Q: What does HSE06+D3 give for C8H6BrN (space group P-1)?
A: The electron effective mass is 3.41 electron masses.

Task: estimate the AK13 result for Be2HgZn2Se5 (space group R3m).
Answer: electron effective mass 0.29 electron masses

Task: estimate the rVV10 result for C6H3Cl3 (space group C2/c) (remark: doubtful).
Answer: electron effective mass 1.14 electron masses

Q: What does r2SCAN+D3(BJ) give for WCl6 (space group R-3) (remark: doubtful)?
A: The electron effective mass is 1.12 electron masses.

Q: What does r2SCAN+D4 give for CaGaAsO (space group P63mc)?
A: The electron effective mass is 0.29 electron masses.

Q: What does vdW-DF give for Ca5B3O9F (space group Cm) (sheared by +2.25% between the [100] and [010] axes)?
A: The electron effective mass is 0.62 electron masses.

Q: What does SCAN give for Cs2SnH5F (space group I4mm)?
A: The electron effective mass is 0.54 electron masses.

Task: estimate the mTASK result for FeSi2 (space group Cmce) (-1% biaxial strain in the (010) plane) (remark: doubtful).
Answer: electron effective mass 4.50 electron masses

Task: estimate the r²SCAN result for chalcopyrite LiInSe2 (space group I-42d).
Answer: electron effective mass 0.25 electron masses

Q: What does r2SCAN+rVV10+SOC give for PbH3F2NOS (space group P-1) (under 0.5 GPa)?
A: The electron effective mass is 0.75 electron masses.

Task: estimate the AM05 result for MgZnSnO4 (space group Cm).
Answer: electron effective mass 0.28 electron masses

Task: estimate the TASK result for BeMnTe2 (space group I-42d) (remark: not the ground state).
Answer: electron effective mass 1.63 electron masses